DFT results

Compound & Theory & Nearest-neighbour B_ads–Ru_surf distance [angstrom] & r(B–B) within the adsorbate [angstrom] \\
\hline
B2 adsorbed on Ru(0001) & rev-vdW-DF2 & 2.02 & 1.67 \\